Simulation summary

Mg2Ir5ZnB2 (space group No. 127) | r2SCAN | Fermi-level density of states: 0.30 per eV per atom
CrNiAs (space group No. 62) | r2SCAN | Fermi-level density of states: 0.20 per eV per atom
Tb2Pt9Ge3 (space group No. 15) | r2SCAN | Fermi-level density of states: 0.35 per eV per atom
CrPd8Pt2 (space group C2/m) | r2SCAN | Fermi-level density of states: 1.40 per eV per atom
Ni2BiS (space group No. 122) | r2SCAN | Fermi-level density of states: 0.31 per eV per atom
La2Pd2Zn15 (space group R-3m) | r2SCAN | Fermi-level density of states: 0.35 per eV per atom
ScCo6Ge6 (space group No. 189) | r2SCAN | Fermi-level density of states: 0.31 per eV per atom
ScIr3B2 (space group P6/mmm) | r2SCAN | Fermi-level density of states: 0.15 per eV per atom
SrCaIrSi (space group No. 160) | r²SCAN+rVV10 | Fermi-level density of states: 0.85 per eV per atom
W3Pt2N (space group No. 213) | r2SCAN | Fermi-level density of states: 0.22 per eV per atom
RhTi6N4 (space group No. 63) | r2SCAN | Fermi-level density of states: 0.50 per eV per atom
HfFe4Au (space group No. 216) | r2SCAN | Fermi-level density of states: 0.37 per eV per atom
ordered Ga0.5Al0.5O (space group No. 166) | r2SCAN | Fermi-level density of states: 0.010 per eV per atom
TaFeCoSn (space group No. 216) | r2SCAN | Fermi-level density of states: 0.24 per eV per atom
ScNi7 (space group P-6m2) | r2SCAN | Fermi-level density of states: 1.31 per eV per atom
Zr5Ge4 (space group No. 62) | r2SCAN | Fermi-level density of states: 0.40 per eV per atom
V2RuN (space group R3m) | r2SCAN | Fermi-level density of states: 0.52 per eV per atom
YCoIrSi2 (space group No. 119) | r2SCAN | Fermi-level density of states: 0.37 per eV per atom
ZrTi2Al (space group No. 63) | r2SCAN | Fermi-level density of states: 0.44 per eV per atom
Tb4IrIn (space group No. 216) | r2SCAN | Fermi-level density of states: 0.61 per eV per atom
HfFeCo2B (space group No. 123) | r2SCAN | Fermi-level density of states: 0.46 per eV per atom
Ag14ZnIn (space group No. 38) | r2SCAN | Fermi-level density of states: 0.31 per eV per atom
La2RhCu2 (space group No. 12) | r2SCAN | Fermi-level density of states: 0.67 per eV per atom
ordered Hf3In0.5Ga0.5 (space group No. 123) | r2SCAN | Fermi-level density of states: 0.71 per eV per atom
Nb10Ge6C (space group No. 162) | r2SCAN | Fermi-level density of states: 0.54 per eV per atom
La5PdAu2 (space group Pbam) | r2SCAN | Fermi-level density of states: 1.07 per eV per atom
IrB (iridium monoboride) (space group No. 194) | r2SCAN | Fermi-level density of states: 0.14 per eV per atom
Ba2CaAu4Ge3 (space group No. 115) | r2SCAN | Fermi-level density of states: 0.42 per eV per atom
Sc4Mg3Pt (space group No. 123) | r2SCAN | Fermi-level density of states: 0.65 per eV per atom
V3Mo3Fe (space group No. 11) | r2SCAN | Fermi-level density of states: 0.82 per eV per atom
Au5In6 (space group No. 12) | r2SCAN | Fermi-level density of states: 0.39 per eV per atom
La8Co2In3 (space group No. 31) | r2SCAN | Fermi-level density of states: 0.68 per eV per atom